The neutral V(Ru) defect in tetragonal Ir9Nb2Ru (space group P4/mmm) (48-atom supercell, referenced to the pure elements) was studied in r2SCAN (remark: doubtful), where its formation energy equals 1.06 eV.

Within PBEsol, the neutral V(In) defect (site 3 of 4) in triclinic Al2In4P5Sb (space group P1) (48-atom supercell, referenced to the pure elements) (remark: doubtful) is found to have a formation energy of 3.93 eV.

Within HSE06, the neutral V(Y) defect in trigonal Mg3Pd2PtY3 (space group P31m) (54-atom supercell, referenced to the pure elements) (remark: doubtful: it includes the strain energy of another functional's geometry) is found to have a formation energy of 2.64 eV.

The neutral Ag(Zn) defect in trigonal Ag3Al6Zn (space group P-3m1) (40-atom supercell, referenced to the pure elements) was studied in r2SCAN+rVV10, where its formation energy equals -0.16 eV.

Within MS0, the neutral Ni(Ag) defect in tetragonal AgAl5Ni4 (space group P4/mmm) (40-atom supercell, referenced to the pure elements) (remark: doubtful: it includes the strain energy of another functional's geometry) is found to have a formation energy of -0.44 eV.

Within PBEsol, the neutral Pt(P) defect (4-fold site) in tetragonal Ca2MgP3Pt7 (space group I-4m2) (26-atom supercell, referenced to the pure elements) is found to have a formation energy of 3.13 eV.

Within HSE06, a neutral Se-on-Pb antisite (site 1 of 2) in MgPb4Se5 (space group C2/m) (30-atom cell, from the pure elements) is found to have a formation energy of 2.36 eV.

Within PBEsol, a neutral Y vacancy (12-fold site) in Y3Ru3Zn8 (space group C2/m) (28-atom cell, from the pure elements) is found to have a formation energy of 3.21 eV.

The neutral V(Te) defect (site 4 of 5) in monoclinic Cd2Te5Zn3 (space group Cm) (30-atom supercell, referenced to the pure elements) was studied in PET-OMat-S (machine-learned potential), where its formation energy equals 2.64 eV.

Within HSE06, the neutral H(i) defect in orthorhombic AuSiY (space group Pnma) (24-atom supercell, referenced to the pure elements) (remark: doubtful: it includes the strain energy of another functional's geometry) is found to have a formation energy of 0.00 eV.

Within MACE-MPA-0 (machine-learned potential), a neutral Al-on-La antisite in La2Pd4Al3Si (space group P-4m2) (30-atom cell, from the pure elements) is found to have a formation energy of 2.77 eV.

Within PBEsol, the neutral V(S) defect in a sheet of ruthenium monosulfide (in the ruthenium-rich limit, using a cell of 36 atoms) is found to have a formation energy of 3.98 eV.

A neutral Zn-on-Rh antisite in Sc2Rh4ZnGa (space group P4/mmm) (32-atom cell, from the pure elements) was studied in HSE06 (remark: doubtful: it includes the strain energy of another functional's geometry), where its formation energy equals 1.78 eV.

The neutral V(Te) defect in orthorhombic As3TeY4 (space group Pmmm) (32-atom supercell, referenced to the pure elements) was studied in HSE06 (remark: doubtful: it includes the strain energy of another functional's geometry), where its formation energy equals 3.67 eV.

Within r2SCAN+rVV10+SOC, the neutral C(i) defect in hexagonal AuC2Nb4Zn (space group P-6m2) (32-atom supercell, referenced to the pure elements) (remark: doubtful: it includes the strain energy of another functional's geometry) is found to have a formation energy of 1.02 eV.

Within LDA, a neutral Ni vacancy (site 1 of 4) in Sc3Ni8In (space group P3m1) (36-atom cell, from the pure elements) (remark: doubtful: it includes the strain energy of another functional's geometry) is found to have a formation energy of 2.14 eV.

Within HSE06, the neutral V(Mn) defect in monoclinic AgMnO2 (space group C2/m) (36-atom supercell, referenced to the pure elements) (remark: not the ground state; doubtful: it includes the strain energy of another functional's geometry) is found to have a formation energy of 6.48 eV.

Within r2SCAN, the neutral V(Cu) defect in hexagonal Cu2InMg (space group P63/mmc) (32-atom supercell, referenced to the pure elements) is found to have a formation energy of 0.63 eV.

Within r2SCAN-L, the neutral Ti(Te) defect in a sheet of Se2Te2TiZr (36-atom supercell, referenced to the pure elements) (remark: doubtful: it includes the strain energy of another functional's geometry) is found to have a formation energy of 2.42 eV.

Within HSE06, the neutral V(La) defect in tetragonal As3Ca2La4N2 (space group I4/mmm) (33-atom supercell, referenced to the pure elements) (remark: doubtful: it includes the strain energy of another functional's geometry) is found to have a formation energy of 1.80 eV.

The neutral Ga(In) defect (site 2 of 3) in rhombohedral Ga2In3N5 (space group R3m) (30-atom supercell, referenced to the pure elements) was studied in MACE-MPA-0 (machine-learned potential), where its formation energy equals -1.18 eV.

Within PBEsol, the neutral Ge(Sn) defect in orthorhombic Ge6SiSn (space group Amm2) (32-atom supercell, referenced to the pure elements) is found to have a formation energy of -0.25 eV.

Within LDA, a neutral Al interstitial in Ag3Al5 (space group P2/m) (32-atom cell, Ag-rich) (remark: doubtful: it includes the strain energy of another functional's geometry) is found to have a formation energy of 1.89 eV.

Within r2SCAN+D3(BJ)+SOC, the neutral Pt(Ga) defect (5-fold site) in tetragonal Ga6PtSr (space group P4/mmm) (32-atom supercell, referenced to the pure elements) (remark: doubtful: it includes the strain energy of another functional's geometry) is found to have a formation energy of -1.13 eV.